The etch step (*O)3SnF + HF(g) + H2O(g) → (*O)2SnF2···*OH + H2O(g) (HF adding across the Sn-O back bond, with H2O as the proton's relay; Sn in place of the reacting Si atom) on low-cristobalite SiO2(101) carrying 4.9 single silanol (≡Si–OH) sites per nm² (1.63 nm² slab model) was studied in rev-vdW-DF2//r2SCAN+rVV10 (remark: not checked against measurements), where its co-adsorption energy of both molecules before reaction (negative if bound) equals -1.50 eV, its reaction energy (from the separated reactants to the separated products) equals -0.72 eV, its reaction energy (from the separated reactants to the separated products, at the best site found) equals -0.81 eV, its reaction energy (from the separated reactants to the adsorbed products, before desorption) equals -1.53 eV and its desorption energy of the gaseous product equals 0.81 eV.